Calculated properties

We ran HSE06 hybrid DFT on P$_{W}$ in 2H-tungsten diselenide (remark: this method missed its lab check) and found that its highest stable charge is 0.00 e and its lowest stable charge is -1 e.
When a Ga atom (bonded to 3 O at 1.86 to 1.89 Å and 1 N at 1.88 Å; bonded to the added N; 0.4 Å into the amorphous Al2O3 from the interface) at an O vacancy with added NH (charge 0; at the interface) in a stack of bilayer of a-Al$_2$O$_3$ on top of a-InGaZn$_4$O$_7$ is calculated with PBEsol ΔSCF on HSE06 geometries (remark: atoms' shifts narrowly missed their lab check; one small model of the interface; includes a wider rearrangement of the stack; atoms move off their sites), the core-level Ga 2p binding-energy shift (relative to the same atom without the defect) is -0.67 eV, the initial-state part of the Ga 2p shift (relative to the same atom without the defect) is -0.60 eV and the final-state (screening) part of the Ga 2p shift (relative to the same atom without the defect) is -0.07 eV.
We ran transition-state theory on r²SCAN+rVV10 on the reaction O-H* + AlEt3 → O-AlEt2* + C2H6 (AlEt3 = triethylaluminium) on SiOCH, modeled as methylated amorphous SiO$_2$ with 2.8 Si-CH$_3$ and 1.4 OH per nm² (1.45 nm² surface unit cell, gas-phase pressure of 10 Pa) (remark: not checked against measurements; one patch of a glass that a learned potential made; the slab may have a lower form) and found that its Arrhenius activation energy of desorption of the gaseous product (250 °C) is 0.37 eV, its log10 of the prefactor of desorption of the gaseous product in s⁻¹ (250 °C) is 14.9 and its log10 of the rate constant of desorption of the gaseous product in s⁻¹ (250 °C) is 11.4.
When an O atom (bonded to 2 In and 1 Ga; 2.87 Å from the defect) at an O vacancy (charge +2; the missing O was bonded to 3 In and 1 Zn; nearest metals In at 2.2 Å, In at 2.6 Å, Zn at 2.7 Å, In at 2.7 Å and In at 3.3 Å) in amorphous 2:1:1 indium-gallium-zinc oxide is calculated with HSE06 on r²SCAN geometries (remark: such values missed their lab check; a learned potential made the glass; includes a lasting rearrangement of the glass), the quadrupole coupling C_Q of ¹⁷O is 3.69 MHz.
We ran LAK on r²SCAN geometries on an O atom (bonded to 2 In and 2 Ga; 2.92 Å from the defect) at an O vacancy (charge +2; the missing O was bonded to 2 In and 2 Ga; nearest metals Ga at 2.3 Å, In at 2.3 Å, Ga at 2.6 Å, In at 2.6 Å and In at 3.4 Å) in amorphous 4:2:3 indium-gallium-zinc oxide (remark: such values missed their lab check; a learned potential made the glass) and found that its quadrupole coupling C_Q of ¹⁷O is 2.18 MHz.
We ran r²SCAN+rVV10 on NiSi(010) (Pnma, b < a and b < c) with 10.6 H atoms per nm² adsorbed on the clean surface (in-plane supercell area: 1.13 nm2) (remark: a rebuilt layer, which a real surface needn't reach; from a provisional projection; the starting surface has a lower form) and found that its mean ICOHP of the intact back bonds to Si before the modification (surface Ni bonded to 1 H of the added atoms) is -2.15 eV and its mean ICOHP of the intact back bonds to Si after the modification (surface Ni bonded to 1 H of the added atoms) is -2.26 eV.
We ran r²SCAN-D4//PBE0-D3(BJ) on the gas-phase reaction [AlMeCl2]2 → 2 AlMeCl2 and found that its dissociation enthalpy at 298 K is 129.4 kJ/mol.
When a single gas-phase pair of neutral Zr and Mo atoms (CM-frame energies, classical scattering off the repulsive wall of the lowest electronic state found) is calculated with scalar-relativistic LDA (remark: not checked against measurements), the momentum-transfer cross section (at 100 eV) is 4.39 Å², the momentum-transfer cross section (at 300 eV) is 2.97 Å², the momentum-transfer cross section (at 1000 eV) is 1.70 Å² and the momentum-transfer cross section (at 3000 eV) is 0.888 Å².
When a metal with a share of the trapped electrons at an O vacancy (charge 0) in InGaZnO$_4$ in a low-density amorphous state at 5.53 g/cm³ is calculated with HSE06 ΔSCF on r²SCAN geometries (remark: not checked against measurements; a learned potential made the glass; some sites may ionize in a larger cell; some sites include a lasting rearrangement of the glass), the core-level Ga 2p binding-energy shift (relative to its element's mean in the defect-free film, mean over 22 sites where that is Ga) is -0.52 eV, the core-level Ga 2p binding-energy shift (relative to its element's mean in the defect-free film, lowest of 22 sites where that is Ga) is -1.35 eV, the core-level Ga 2p binding-energy shift (relative to its element's mean in the defect-free film, highest of 22 sites where that is Ga) is 0.25 eV, the scatter (1σ) of the core-level Ga 2p binding-energy shift (over 22 sites where that is Ga) is 0.35 eV, the core-level In 3d binding-energy shift (relative to its element's mean in the defect-free film, mean over 25 sites where that is In) is -0.36 eV and the core-level In 3d binding-energy shift (relative to its element's mean in the defect-free film, lowest of 25 sites where that is In) is -1.56 eV.
When Mo(OH)* + H* → Mo* + H$_2$O* on Mo(111) is calculated with optB88-vdW//rev-vdW-DF2 (remark: the same calculation in rev-vdW-DF2 missed its lab check; the saddle is only one stage's, and another may be higher; DFT didn't follow the whole path), the activation barrier from the separately adsorbed reactants is 1.90 eV.
We ran detailed balance with unit sticking on optB88-vdW//rev-vdW-DF2 on the cyclo[CH$_2$CH$_2$CH$_2$CH$_2$CH$_2$] surface species on ruthenium (10$\bar{1}$1) (remark: the same calculation in rev-vdW-DF2 missed its lab check on binding energies) and found that its log10 of the desorption rate constant in s⁻¹ (200 °C) is 8.0, its log10 of the desorption rate constant in s⁻¹ (300 °C) is 9.3 and its log10 of the desorption rate constant in s⁻¹ (400 °C) is 10.2.
When an O atom (of a hydroxyl; neighbours Ga at 1.86 Å (which has 4 O), Ga at 2.18 Å (5 O); H at 0.990 Å; 0.99 Å from the defect) at interstitial H (charge -1; as a hydroxyl; nearest metals Ga at 2.5 Å, Ga at 2.6 Å, Ga at 2.6 Å, In at 2.9 Å and In at 2.9 Å) in amorphous In-Ga-Zn oxide (In:Ga:Zn = 2:3:1) is calculated with LAK ΔSCF on r²SCAN geometries (remark: a learned potential made the glass; it may ionize in a larger cell; metals trap two of the electrons, and in HSE06 such forms are almost never as stable as charge +1; without the cell's charged background, about 0.2 eV higher per unit of positive charge), the core-level O 1s binding-energy shift (relative to its element's mean in the defect-free film) is 0.83 eV.
We ran r²SCAN+rVV10 on Sn$_{As}$ in ordered In$_{0.75}$Al$_{0.25}$As in P$\bar{4}$3m (ordered alloy) (remark: this charge state isn't settled) and found that its Bader charge of the Sn atom (defect charge +1) is -0.51 e.
When the gas-phase silylation reaction CoCl$_2$ + SiH$_4$ → Co(SiH$_3$)Cl + HCl is calculated with ωB97M-V//ωB97X-D3(BJ), the Eckart tunneling factor at the highest transition state (100 °C) is 1, the Eckart tunneling factor at the highest transition state (200 °C) is 1, the Eckart tunneling factor at the highest transition state (300 °C) is 1 and the Eckart tunneling factor at the highest transition state (400 °C) is 1.
When AlCl3 adsorbed on a full inhibitor layer of (dimethylamino)trimethylsilane (bound by SiMe3(NMe2) → SiC5H14N* + ½ H2; 2.0 per nm²), less one molecule per cell, on bare W(110) (1.48 nm² cell) is calculated with transition-state theory on r²SCAN+rVV10 (remark: not checked against measurements; with estimated vibrations), the Arrhenius activation energy of molecular desorption (250 °C) is 3.02 eV, the log10 of the prefactor of molecular desorption in s⁻¹ (250 °C) is 16.7, the log10 of the rate constant of molecular desorption in s⁻¹ (150 °C) is -19.3, the log10 of the rate constant of molecular desorption in s⁻¹ (250 °C) is -12.4 and the log10 of the rate constant of molecular desorption in s⁻¹ (350 °C) is -7.7.
We ran CCSD(T)//ωB97X-D3(BJ) on dissociative ionization of gas-phase POI by electron impact to give PI⁺ + O + 2e⁻ (remark: not checked against measurements) and found that its thermochemical threshold energy at 0 K is 14.81 eV.
When Cu$_{Si}$ in diamond cubic silicon (charge -2, spin 1/2, about Cs symmetry, nucleus: Si with 4 Si at 2.34 to 2.36 Å, 5.81 Å from the atom with the most spin) is calculated with HSE06 hybrid DFT (remark: the isotropic part lacks core polarization), the principal ²⁹Si hyperfine value (smallest in size) is -10.3 MHz, the principal ²⁹Si hyperfine value (middle in size) is -10.4 MHz and the principal ²⁹Si hyperfine value (largest in size) is -17.4 MHz.
When a vacuum-separated Hf$_{0.5}$Zr$_{0.5}$O$_2$ (111) slab containing 10 cation layers and constructed from the monoclinic structure (space group P21/c) (alternating Hf and Zr planes, bare surfaces) is calculated with LDA on r²SCAN+rVV10 geometries (remark: not checked against measurements), the surface energy (mean of both faces) is 1.58 J/m2, the energy relative to the bulk monoclinic (P21/c) phase is 241.4 meV per cation and the magnitude of the difference between its faces' vacuum levels is 0.05 eV.
When a vacancy of W in 2H-WS2 in P63/mmc (2H polytype, at the measured lattice, charge 0, atom: W with 6 S at 2.33 to 2.42 Å, 3.2 Å from the defect) is calculated with r2SCAN meta-GGA, the Bader charge of W (ground state) is 1.47 e.
We ran r²SCAN+rVV10 on wurtzite-structure GaN containing 8.33 at.% calcium and 8.33 at.% titanium relative to total cations ((0001) film, equibiaxial strain +2%, one SQS realization (Ga$_{40}$Ca$_4$Ti$_4$N$_{48}$), single polarization domain) (remark: not checked against measurements) and found that its piezoelectric constant e33 is 1.46 C/m², its piezoelectric constant e31 is -0.18 C/m², its piezoelectric constant e15 is -0.18 C/m² and its piezoelectric constant e31,f of a clamped film is -0.70 C/m².
When an N atom (bonded to 2 C, and to Hf of the surface) of intact adsorbed imidazole on hydroxylated ($\bar{1}$11) face of monoclinic-phase HfO$_2$ bearing 2.3 terminal and 2.3 bridging OH groups per square nanometer (adsorbed at an areal density of 0.76/nm²) is calculated with HSE06 ΔSCF on r²SCAN+rVV10 geometries (remark: not checked against measurements), the core-level N 1s binding-energy shift (relative to N bonded to 2 C in gaseous imidazole) is 0.77 eV.
We ran HSE06 hybrid DFT on Ni$_{i}$ in zinc-blende gallium arsenide and found that its distance from the Ni atom to its nearest neighbour, As (charge +1) is 2.36 Å.
When a Ga atom (bonded to 4 O; 3.82 Å from the defect) at an O vacancy (charge 0; the missing O was bonded to 2 In and 1 Ga; nearest metals Ga at 1.6 Å, In at 2.2 Å, In at 2.6 Å, Ga at 3.0 Å and In at 3.6 Å) in amorphous In-Ga oxide (In:Ga = 3:1) is calculated with r2SCAN meta-GGA (remark: not checked against measurements; a learned potential made the glass; with the core hole its sign may differ), the initial-state Ga 1s binding-energy shift (relative to its element's mean in the defect-free film) is -0.07 eV and the initial-state Ga 1s binding-energy shift (relative to the same atom without the defect) is 0.01 eV.
We ran ωB97M-V//ωB97X-D3(BJ) on the gas-phase dissociation IrI(CO)2⁺ → Ir(CO)2 + I⁺ (remark: not checked against measurements; includes a large, rough spin-orbit shift) and found that its dissociation energy at 0 K is 4.01 eV.